Simulation summary

We ran HSE on the Au_Si–Al_Si complex in diamond cubic Si in Fd-3m (charge -1, spin 1/2, about Cs symmetry, nucleus: Si with 4 Si at 2.32 to 2.36 Å, 4.7 Å from the atom with the most spin, mean of 2 alike) (remark: the isotropic part lacks core polarization) and found that its principal ²⁹Si hyperfine value (smallest in size) is -9.77 MHz, its principal ²⁹Si hyperfine value (middle in size) is -9.83 MHz and its principal ²⁹Si hyperfine value (largest in size) is -17.5 MHz.